Calculated properties

Q: What does G0W0 from r2SCAN, with spin-orbit coupling where it matters, averaged at 300 K, over all directions give for Mg<sub>2</sub>HgSe<sub>3</sub> (Cc)?
A: The mean hole mass by G0W0 is 1.118 mₑ.

Task: estimate the r2SCAN, from the Fermi surface result for MgHf<sub>4</sub>N<sub>5</sub> (I4/m).
Answer: mean plasma frequency 6.21 eV

Task: estimate the the Bethe-Salpeter equation for an X-ray absorption spectrum (on r2SCAN's bands) result for CH<sub>2</sub>ClF (P2<sub>1</sub>).
Answer: cross-section at the first peak of the Cl K edge by the Bethe-Salpeter equation 0.32 Mb

Task: estimate the DFT (r2SCAN) result for CaHf<sub>5</sub>O<sub>11</sub> (Cmcm).
Answer: net moment 0.00 μB per atom